Simulation summary

- WPtAu (P4/nmm, no. 129), (100) slab, 6.9 Å thick: r2SCAN+SOC surface energy 2.28 J/m²
- Mo2RuNi (I4/mmm), (100) surface, 3.8 Å film: GGA-PBEsol surface energy 3.00 J/m²
- AgMnO4 (P21/c), (010) surface, 4.2 Å film: PBEsol+U (remark: doubtful: it includes the strain energy of another functional's geometry) surface energy 0.28 J/m²
- Pd3Te2 (R32, no. 155), (0001) slab, 5.3 Å thick: r2SCAN+rVV10 surface energy 1.18 J/m²
- ZrTa2NbN4 (P4mm, no. 99), (110) slab, 8.8 Å thick: HSE (remark: doubtful: it includes the strain energy of another functional's geometry) surface energy 1.30 J/m²
- neptunium dioxide (Fm-3m, no. 225), (110) slab, 9.4 Å thick: r²SCAN surface energy 1.38 J/m²
- Sc2Zn2Sn (P4/mbm, no. 127), (100) slab, 6.8 Å thick: r²SCAN surface energy 1.27 J/m²
- Rh2ZnGe (Fm-3m, no. 225), (110) slab, 10.6 Å thick: optB86b-vdW (remark: doubtful: it includes the strain energy of another functional's geometry) surface energy 1.42 J/m²
- CrV2MoN4 (P3m1, no. 156), (11-20) slab, 6.8 Å thick: LDA (remark: doubtful: it includes the strain energy of another functional's geometry) surface energy 3.31 J/m²
- CaRh2B2 (Fddd, no. 70), (010) slab, 4.6 Å thick: r2SCAN+SOC surface energy 1.73 J/m²
- SrPdNiGa5 (Imm2, no. 44), (010) slab, 10.7 Å thick: PET-OMat-S (machine-learned potential) surface energy 0.83 J/m²
- ScTiAg4 (P4/mmm, no. 123), (110) slab, 9.7 Å thick: GGA-PBEsol surface energy 1.33 J/m²
- CuZn3Ga (Cmcm, no. 63), (010) slab, 11.5 Å thick: GGA-PBEsol surface energy 1.11 J/m²
- Ru4FeGa5 (P4/mmm, no. 123), (110) slab, 8.4 Å thick: HSE03 (remark: doubtful: it includes the strain energy of another functional's geometry) surface energy 1.59 J/m²
- Zr2NiCu (P2_1/m, no. 11), (010) slab, 4.1 Å thick: PET-OMat-S (machine-learned potential) surface energy 1.67 J/m²
- TaNi4Al5 (P4/mmm, no. 123), (110) slab, 4.0 Å thick: HSE12s (remark: doubtful: it includes the strain energy of another functional's geometry) surface energy 1.91 J/m²
- La2BiS (R-3m, no. 166), (10-10) slab, 7.6 Å thick: HSE (remark: doubtful: it includes the strain energy of another functional's geometry) surface energy 0.96 J/m²
- Ti4SiC2Sb (P-6m2, no. 187), (11-20) slab, 6.2 Å thick: r2SCAN+SOC (remark: doubtful: it includes the strain energy of another functional's geometry) surface energy 1.93 J/m²
- W3MoC4 (Imm2), (100) surface, 7.2 Å film: GGA-PBEsol surface energy 4.05 J/m²
- YbH2O2Cl (P2_1/m, no. 11), (010) slab, 7.0 Å thick: r²SCAN surface energy 0.58 J/m²
- delta′-dititanium nitride, (101) slab, 7.4 Å thick: GGA-PBEsol surface energy 2.67 J/m²
- Hf4RhPd (Cmmm, no. 65), (100) slab, 9.2 Å thick: r2SCAN+SOC (remark: doubtful: it includes the strain energy of another functional's geometry) surface energy 1.95 J/m²
- CrRh2Te4 (C2/m, no. 12), (001) slab, 17.8 Å thick: HISS (remark: doubtful: it includes the strain energy of another functional's geometry) surface energy 1.31 J/m²
- CaSn2Bi2 (R-3m, no. 166), (10-11) slab, 7.7 Å thick: r²SCAN surface energy 0.66 J/m²